{"compound": "Ag2Ga2S3Te", "space_group": "P3m1", "system": "on the lattice of In2Ga2S3Te", "method": "r2SCAN+D3(BJ)", "remark": "without LO-TO splitting", "highest zone-center phonon frequency [cm⁻¹]": 341}